Simulation summary

Crystal & Space group & Functional & Result \\
\hline
BiAu10Sr & Pmmm, no. 47 & r²SCAN & unscreened plasma energy of free electrons 4.24 eV; least unscreened plasma energy over polarisations 3.63 eV; plasmonic quality −ε1/ε2 at 633 nm 0.59; sunlight absorbed by an opaque piece 36 %; daylight through a 10 nm film 33 %; width of hyperbolic range 0.00 eV \\
SeBr2Cl3F6 & C2/m, no. 12 & r²SCAN+rVV10 & unscreened plasma energy of free electrons 2.98 eV; least unscreened plasma energy over polarisations 0.02 eV; lowest plasmon 1.11 eV; interband onset 1.11 eV; width of clear window above plasmon 0.01 eV; plasmonic quality −ε1/ε2 at 633 nm 0.76 \\
In3ZnSr2 & Cm, no. 8 & r²SCAN & unscreened plasma energy of free electrons 3.29 eV; least unscreened plasma energy over polarisations 2.89 eV; lowest plasmon 10.89 eV; sunlight absorbed by an opaque piece 43 %; daylight through a 10 nm film 17 %; width of hyperbolic range 0.00 eV \\
Zn2Rh2Ge & P4/mbm, no. 127 & r²SCAN & unscreened plasma energy of free electrons 4.74 eV; least unscreened plasma energy over polarisations 3.76 eV; lowest plasmon 14.93 eV; sunlight absorbed by an opaque piece 46 %; daylight through a 10 nm film 31 %; width of hyperbolic range 0.29 eV \\